- 2×1 reconstruction of the clean Ge(001) surface, reaction AsH3(g) → AsH2* + H* (dissociative adsorption; AsH2 goes to the Ge atom and H to the Sn atom) at the two atoms of one dimer (bare Ge and bare Sn), periodic surface cell, 2.56 nm²: transition-state theory on r2SCAN+rVV10 (remark: this method missed its lab check on barriers) log10 of the number of barrier crossings per second per free site from the gas at 1 Torr, 300 °C 1.8, log10 of the number of barrier crossings per second per free site from the gas at 1 Torr, 400 °C 1.8, log10 of the number of barrier crossings per second per free site from the gas at 1 Torr, 500 °C 1.9, log10 k<sub>ads</sub>→TS (k in s⁻¹) at 300 °C 5.2, log10 k<sub>ads</sub>→TS (k in s⁻¹) at 400 °C 6.2, log10 k<sub>ads</sub>→TS (k in s⁻¹) at 500 °C 7.1
- hydrogen-covered germanium (110) surface, reaction SiHCl3(g) + H* → SiHCl2* + HCl(g) (exchange with a surface group; the two bonds swap partners) at a surface Ge atom, periodic surface cell, 1.36 nm²: transition-state theory on rev-vdW-DF2//r2SCAN+rVV10 (remark: not checked against measurements) log10 of the number of barrier crossings per second per free site from the gas at 1 Torr, 300 °C -13.9, log10 of the number of barrier crossings per second per free site from the gas at 1 Torr, 400 °C -11.5, log10 of the number of barrier crossings per second per free site from the gas at 1 Torr, 500 °C -9.7, log10 k<sub>ads</sub>→TS (k in s⁻¹) at 300 °C -4.7, log10 k<sub>ads</sub>→TS (k in s⁻¹) at 400 °C -2.1, log10 k<sub>ads</sub>→TS (k in s⁻¹) at 500 °C -0.2
- α-cristobalite SiO2(101) with 4.9 single silanols per nm², etch step (*O)2Si(OH)2 + H2O(g) → (*O)Si(OH)3 + *OH (H2O breaking the Si-O back bond, with a neighbouring group of the surface as the proton's relay; once the site has reacted with 1 H2O), 1.63 nm² cell: transition-state theory on rev-vdW-DF2//r2SCAN+rVV10 (remark: r2SCAN+rVV10 missed its lab check on barriers; a higher saddle may lie on the way) decadic logarithm of the barrier-crossing frequency per vacant site in s⁻¹ from the gas at 1 Torr and 25 °C -18.5, decadic logarithm of the barrier-crossing frequency per vacant site in s⁻¹ from the gas at 1 Torr and 250 °C -10.2, decadic logarithm of the barrier-crossing frequency per vacant site in s⁻¹ from the gas at 1 Torr and 600 °C -5.7, log10 of the elementary-step rate constant in s⁻¹ from the adsorbed state at T = 25 °C -17.8, log10 of the elementary-step rate constant in s⁻¹ from the adsorbed state at T = 250 °C -5.3, log10 of the elementary-step rate constant in s⁻¹ from the adsorbed state at T = 600 °C 1.3
- hydrogen-terminated 4H-SiC(000-1) surface, reaction CH3(g) + H* → CH4(g) (abstraction by a radical) at a surface C atom, periodic surface cell, 0.98 nm²: transition-state theory on HSE06-D3(BJ)//r2SCAN+rVV10 (remark: r2SCAN+rVV10 missed its lab check on barriers) log10 of the number of barrier crossings per second per free site from the gas at 1 Torr, 1100 °C 3.6, log10 of the number of barrier crossings per second per free site from the gas at 1 Torr, 1350 °C 3.8, log10 of the number of barrier crossings per second per free site from the gas at 1 Torr, 1600 °C 4.0
- silicon (100)-(2×1) with a single hydrogen on each dimer atom, etch step (*O)(*Si)(*SiH)SiF + HF(g) → (*O)(*Si)SiF2 + *SiH2 (HF breaking the Si-Si dimer bond; O inserted in one of its back bonds), 1.18 nm^2 surface supercell: transition-state theory on RPBE//r2SCAN+rVV10 (remark: r2SCAN+rVV10 missed its lab check on barriers) common logarithm of the reaction frequency per free site in s⁻¹ at 25 °C, gas supplied at 1 Torr -19.7, common logarithm of the reaction frequency per free site in s⁻¹ at 250 °C, gas supplied at 1 Torr -9.9, common logarithm of the reaction frequency per free site in s⁻¹ at 600 °C, gas supplied at 1 Torr -4.5
- a-Si<sub>3</sub>N<sub>4</sub> with 4.3 NH<sub>2</sub>/nm² and 4.3 NH/nm², etch step (*N)2(*NH)Si(NH2) + HF(g) → (*N)2(*NH)SiF + NH3(g) (HF replacing NH2), initial d(Si-N) = 1.71, 1.71, 1.81, 1.85 Å at the reacting Si, 1.71 Å bond broken, cell area 1.16 nm²: transition-state theory on HSE06-D3(BJ)//r2SCAN+rVV10 (remark: r2SCAN+rVV10 missed its lab check on barriers; its edge-sharing tetrahedra may be unusually reactive; one patch of a glass that a learned potential made; one site of one small amorphous model; other bonds change too; the surface is metastable, as it has a lower form) decadic logarithm of the barrier-crossing frequency per vacant site in s⁻¹ from the gas at 1 Torr and 25 °C -3.1, decadic logarithm of the barrier-crossing frequency per vacant site in s⁻¹ from the gas at 1 Torr and 250 °C -0.9, decadic logarithm of the barrier-crossing frequency per vacant site in s⁻¹ from the gas at 1 Torr and 600 °C 0.2
- clean (2×1)-reconstructed Si<sub>0.5</sub>Ge<sub>0.5</sub>(001) under −2.0% epitaxial strain, matched to Si, reaction SiH3CH3(g) → SiH2CH3* + H* (dissociative adsorption; SiH2CH3 goes to the Si atom and H to the Ge atom) at the two atoms of one dimer (bare Si and bare Ge), periodic surface cell, 2.36 nm²: transition-state theory on RPBE//r2SCAN+rVV10 (remark: r2SCAN+rVV10 missed its lab check on barriers; one random arrangement of the alloy) log10 of the number of barrier crossings per second per free site from the gas at 1 Torr, 400 °C -3.3, log10 of the number of barrier crossings per second per free site from the gas at 1 Torr, 600 °C -2.1, log10 of the number of barrier crossings per second per free site from the gas at 1 Torr, 800 °C -1.2, log10 of the number of barrier crossings per second per free site from the gas at 1 Torr, 1000 °C -0.6
- fluorinated β-Ga<sub>2</sub>O<sub>3</sub> (010) surface with an F coverage of 11.6 nm⁻², ligand transfer F* + AlCl(CH3)2 → CH3* + AlFCl(CH3), which hands CH3 to a top Ga atom (originally bonded to 3 F and 2 O; already with 1 CH3 in place of as many F), 1.37 nm^2 surface supercell: transition-state theory on RPBE//r2SCAN+rVV10 (remark: r2SCAN+rVV10 missed its lab check on barriers; a higher saddle may lie on the way; a lower path may exist; the barrier may be largely the molecule's release from another site; the surface is metastable, as it has a lower form) common logarithm of the reaction frequency per free site in s⁻¹ at 350 °C, gas supplied at 1 Torr -11.8, log10 k<sub>ads</sub>→TS (s⁻¹) at 150 °C, adsorbed state as reactant -4.6, log10 k<sub>ads</sub>→TS (s⁻¹) at 250 °C, adsorbed state as reactant -1.4, log10 k<sub>ads</sub>→TS (s⁻¹) at 350 °C, adsorbed state as reactant 0.7